Simulation summary

one-shot HSE06 on r2SCAN+rVV10 orbitals and geometries run on unsupported (011) nanosheet comprising 10 cationic layers of orthorhombic Pca21-Hf0.5Zr0.5O2, polar axis along c, alternating Hf and Zr planes, clean surfaces (remark: not checked against measurements; it may have no barrier to the lower form; only metastable; the k-mesh can miss a band edge) finished: ionisation energy (polarization's positive face) = 4.68 eV, ionisation energy (polarization's negative face) = 7.14 eV, electron affinity (polarization's positive face) = 1.37 eV, electron affinity (polarization's negative face) = 3.83 eV, calculated band gap (counting any surface states) = 3.31 eV
one-shot HSE06 on r2SCAN+rVV10 orbitals and geometries run on T-phase (P42/nmc) HfO2 (112) film with 8 layers of metal ions and vacuum on both sides, reference cell for hkl: 3.6 × 3.6 × 5.2 Å, O → NH substitutions per face: 3 per 36 Å² (remark: this method missed its lab check; sensitive to the arrangement of H; the k-mesh can miss a band edge) finished: ionisation energy (from the bulk band edge, mean of both faces) = 6.22 eV
one-shot HSE06 on r2SCAN+rVV10 orbitals and geometries run on substrate-free ZrO2 film 7 cation layers thick, cut parallel to the (011) plane of the monoclinic P21/c crystal, unpassivated (remark: not checked against measurements; the k-mesh can miss a band edge) finished: ionisation energy (face with the higher vacuum level) = 7.17 eV, ionisation energy (face with the lower vacuum level) = 6.78 eV, electron affinity (face with the higher vacuum level) = 2.04 eV, electron affinity (face with the lower vacuum level) = 1.65 eV, calculated band gap (counting any surface states) = 5.13 eV